Calculated properties

crystal; symmetry; method; electron DOS mass mde [m0]; Nc at 300 K [cm⁻³]; energy separation to the next conduction band [eV]; effective mass of holes [m0]; hole DOS effective mass [m0]; valence-band effective DOS at 300 K [cm⁻³]
trigonal Br6CaKPm; P-31c, trigonal; r2SCAN+rVV10; 8.0; 5.7e+20; 0.00; 3.0; 6.7; 4.4e+20
monoclinic BCsK2P2; C2/c, monoclinic; r2SCAN+rVV10; 0.56; 1.1e+19; 0.75; 1.4; 1.8; 5.9e+19
trigonal CsO3RbSe; P-3m1, trigonal; DFT (r2SCAN); 2.9; 1.3e+20; 0.40; 4.2; 9.3; 7.1e+20
trigonal Rb2Se3TeY2; P3m1, trigonal; r2SCAN+rVV10; 1.4; 4e+19; 0.20; 0.72; 1.8; 6.3e+19